At the HSE06 level, GaAl2P3 (space group Cc) shows a computed minimum direct energy gap of 2.63 eV. According to r²SCAN, Pd3Sc5 (space group P63/mcm) has a mean atomic volume of 19.6 Å^3/atom. According to r²SCAN, IrNi3Si4 (space group P21/m) has a density of 7.93 g/cm^3, a formation energy ΔE_cp relative to the most competing phases of 7 meV/atom, a crystal binding energy relative to isolated atoms of 5.52 eV atom⁻¹ and a DOS(E_F) of 0.27 per eV per atom. According to r2SCAN+rVV10, InZnLiF6 (space group P321) has a bulk modulus B of 75 GPa. At the r²SCAN level, scheelite-type YAsO4 shows a net spin moment of 0.00 Bohr magnetons per atom. At the the study of a defect in HSE06 (with r2SCAN's lattice and size correction) level, Nb_Si in CdBeSi2P4 (space group I-4) shows an acceptor transition level of the defect above the valence band maximum (HSE06) of 1.37 eV, a deepest defect level from the nearest band edge (HSE06) of 0.69 eV and an E_C − E_D for Nb (HSE06) of 1.38 eV. At the r²SCAN level, the (110) surface of YThIr2 (space group Fm-3m) (slab: large) shows a r²SCAN adsorption energy of H2O of -0.96 eV, a r²SCAN adsorption energy of NH3 of -0.93 eV and an E_ads(H2O) − E_ads(NH3) (r2SCAN) of -0.030 eV. According to r²SCAN, Mo13Nb3 (space group Pm-3m) has a density of 9.90 g/cm^3, a formation energy ΔE_cp relative to the most competing phases of -1 meV/atom, a crystal binding energy relative to isolated atoms of 5.85 eV atom⁻¹ and a DOS(E_F) of 0.52 per eV per atom. According to r²SCAN, the (21-30) surface of BaMo3Se3 (space group P63/m) (remark: perhaps lowered by a distortion) has a γ_surf of 0.47 J/m^2. At the r2SCAN+rVV10, from the elastic constants level, MgCs6O4 (space group P63mc) shows a longitudinal elastic wave velocity of the polycrystalline aggregate of 2.56 km s⁻¹, a transverse elastic wave velocity v_t of the polycrystalline material of 1.13 km s⁻¹ and a Θ_D (elastic) of 123 K. At the r2SCAN+rVV10 level, the CdNa2S2 (010) surface (space group Ibam) shows an ionization potential of 5.09 eV. At the r2SCAN+rVV10 level, HgCe3O (space group Pm-3m) shows a density of 8.99 g/cm^3, a formation energy ΔE_cp relative to the most competing phases of 12 meV/atom, a crystal binding energy relative to isolated atoms of 4.74 eV atom⁻¹ and a DOS(E_F) of 1.22 per eV per atom.